Compound, Symmetry, Case, Method, Remark, Result
Ag₅CaCd, "I4̄m2, No. 119", -, PBEsol, -, total magnetic moment per atom 0.0 Bohr magnetons per atom
Ba₂Mn₂O₁₃PSi₂Ti, "P1̄, No. 2", -, r²SCAN+U, the magnetic order is undecided, maximum local magnetic moment 4.06 μB; μ0M 0.38 T; E(lowest non-FM order) − E(FM) 0.0 meV per magnetic atom
Ta9WGa6C2, P312, -, r²SCAN, -, compression modulus 215 GPa
Cu₃Hf₂Li₅O₁₂Ti₂, "C2, No. 5", -, r²SCAN, -, heat of formation -2.6 eV per atom
stibiotantalite (O₄SbTa), -, -, "Meep, on r²SCAN with the gap of HSE06", -, efficiency of one zone of a flat lens at a wavelength of 365 nm 86 %
BeMg₁₉SSe₁₉, "R3m, No. 160", "gap: G0W0, wavelength: 589, thickness: 500", "r²SCAN with independent particles and G0W0's gap, at long wavelengths", -, index of refraction n(λ → ∞) at the independent-particle level 2.30; long-wavelength birefringence in the independent-particle approximation 0.010
O₇Sn₃Zn, "Pmn2₁, No. 31", temperature: 300, r²SCAN, -, phonon thermal conductivity along the c axis at 300 K from r2SCAN Boltzmann transport calculations 15.18 W m-1 K-1
Ca3Hg3Sb4, I-43d, temperature: 300, r²SCAN, -, "lattice contribution to the thermal conductivity at 300 K, maximized over direction (Boltzmann equation, r2SCAN functional) 0.26 W m-1 K-1; lattice contribution to the thermal conductivity at 300 K (directional average, single isotope per element, r2SCAN + BTE) 0.27 W m-1 K-1; four-phonon scattering rate of heat-carrying phonons normalized to their total rate at 300 K (Boltzmann equation, r2SCAN functional) 23.7 %; κ-weighted median phonon MFP (r2SCAN, BTE, 300 K) 3.2 nm; r2SCAN phonon thermal conductivity in the a direction at 300 K from Boltzmann transport theory 0.26 W m-1 K-1; b-axis κl at T = 300 K obtained by solving the BTE with the r²SCAN functional 0.26 W m-1 K-1"
ζ-Ta4C3, R-3m, -, PBEsol, -, density 14.87 g cm⁻³; decomposition energy (negative if stable) 39 meV atom⁻¹; N(EF) 0.31 per eV per atom
AgCu₇P₁₆, "P1, No. 1", -, HSE06, -, calculated VBM–CBM gap 1.5 eV
GeSiZr(001) surface, "Cmcm, No. 63", -, r²SCAN, -, vacuum work function 4.2 eV
loellingite As₂Fe, -, -, r²SCAN's bands fitted to HSE06's (with spin-orbit coupling), -, Eg used (HSE06+SOC) 1.29 eV
AlSnNbO6, P42nm, -, "r²SCAN with the gap of HSE06, with independent particles", -, film extinction coefficient at 193 nm 1.28; film RI at 193 nm 1.84
N₄Sc₃Zr, "Pm3̄m, No. 221", -, G0W0@r²SCAN, -, excited-electron lifetime at 2 eV from one-shot GW 7.0 fs; G₀W₀ IMFP for 2 eV electrons 5.6 nm; G₀W₀ IMFP for 5 eV electrons 1.4 nm
Hg₃I₂Te₂, "Cmm2, No. 35", -, "r²SCAN, static, by perturbation theory", -, powder-averaged static SHG coefficient 66.54 pm/V; maximum static SHG coefficient for parallel polarizations 100.77 pm/V
Ta3SeS8, P21/m, -, r²SCAN, -, "width of the transparency window above the lowest plasmon 0.00 eV; width of the hyperbolic energy window 1.45 eV; CIE 1976 a,b chroma 11; perceptual lightness L* 70; CIE a* 0.00; b* 11"
FeB4, Pnnm, "gap: HSE06, wavelength: 450, period: 100, width: 30, height: 150", "r²SCAN, with independent particles", -, film RI at 450 nm 3.86; film extinction coefficient at 450 nm 1.86
Tl2GeTe3, P21/c, -, r²SCAN+rVV10, -, total magnetic moment per atom 0.0 Bohr magnetons per atom
Cu₅GaTe₄, "I4̄2m, No. 121", -, HSE06, -, calculated VBM–CBM gap 0.0 eV
Br₅Cu₂In₆O₅, "Immm, No. 71", -, "r²SCAN, for the best-conducting or the mean polarisation", -, lowest plasmon energy (best-conducting or mean polarization) 1.67 eV
As₇Fe₁₂Tb₅, "P4/mmm, No. 123", -, r²SCAN, 4f moments left out; the magnetic order is undecided, maximum local magnetic moment 3.09 μB; μ0M 0.87 T; absolute spin polarisation at the Fermi level 36 %; E(lowest non-FM order) − E(FM) 0.0 meV per magnetic atom
C₂F₆Na₂O₄Si, "P3̄m1, No. 164", -, r²SCAN+rVV10, -, heat of formation -2.5 eV per atom
B3 BeS, -, -, HSE06, -, calculated Eg^dir 6.78 eV
Mo₇Tc, "Im3̄m, No. 229", -, r²SCAN, -, heat of formation 0.0 eV per atom
SmTaO4, C2/c, -, r²SCAN, -, heat of formation -3.5 eV per atom
ordered Sn₀.₃₇₅Ge₀.₅Si₀.₁₂₅, "I4̄2m, No. 121", temperature: 300, r²SCAN+rVV10, -, "lattice contribution to the thermal conductivity at 300 K, maximized over direction (Boltzmann equation, r2SCAN functional) 24.24 W m-1 K-1; lattice contribution to the thermal conductivity at 300 K (directional average, single isotope per element, r2SCAN + BTE) 25.49 W m-1 K-1; four-phonon scattering rate of heat-carrying phonons normalized to their total rate at 300 K (Boltzmann equation, r2SCAN functional) 9.5 %; κ-weighted median phonon MFP (r2SCAN, BTE, 300 K) 395.8 nm; r2SCAN phonon thermal conductivity in the a direction at 300 K from Boltzmann transport theory 24.24 W m-1 K-1; b-axis κl at T = 300 K obtained by solving the BTE with the r²SCAN functional 24.24 W m-1 K-1"
Sb₃Se₄, "C2/m, No. 12", -, r²SCAN+rVV10, -, plasma frequency along the a axis 3.17 eV; unscreened plasma frequency along b 2.01 eV; unscreened plasma frequency along c 1.28 eV; ħω_p (largest principal component) 3.19 eV
AsGaSrTe, "Cmc2₁, No. 36", -, r²SCAN, -, heat of formation -0.9 eV per atom
B₂OsRu, "P6̄m2, No. 187", -, time-dependent r²SCAN, -, main EELS peak energy (TDDFT) 28.7 eV
Sc7O2N5, P-1, -, r²SCAN, -, density 4.40 g cm⁻³; decomposition energy (negative if stable) -3 meV atom⁻¹; cohesive energy Ec 6.68 eV per atom; N(EF) 0.19 per eV per atom
FeN₂W, "P6₃/mmc, No. 194", -, r²SCAN, -, volume per atom 10 Å³/atom
Ca₃Li₂Pr₃Zn₄, "P4/mmm, No. 123", -, r²SCAN, -, maximum phonon frequency ω_max at the Gamma point (no NAC) 284 cm^-1; frequency of the lowest-lying optical mode 34 cm^-1; in-phase vibration frequency of Ca and its periodic replicas 115 cm^-1